{"compound": "hexagonal ordered W0.25Mo0.75S2", "space_group": "P-6m2", "system": "under uniaxial strain of -1.5% in the [11-20] direction", "method": "r2SCAN meta-GGA", "theoretical smallest direct gap [eV]": 1.753}
{"compound": "MgZn6O7", "space_group": "R3m", "system": "+3% biaxial strain in the (0001) plane", "method": "DFT (PBEsol)", "theoretical smallest direct gap [eV]": 0.714}